DFT results

Crystal & Case & Method & Remark & Vertical trap level E$_T$ − E$_V$(Ge) for charge 0 → -1 [eV] & Relaxation energy after the vertical transition from charge 0 to -1 [eV] & Mass-weighted displacement ΔQ between charge states 0 and -1 [amu^½ Å] \\
\hline
a Ge dangling bond (backed by three Ge) near the interface of GeO2 on Ge(001) (model 2) & 2.3 Å into the Ge from interface 1 & HSE06 & one site in one model; one charge is only metastable; this method failed its lab check on Si and SiC & 0.53 & 0.54 & 5.7 \\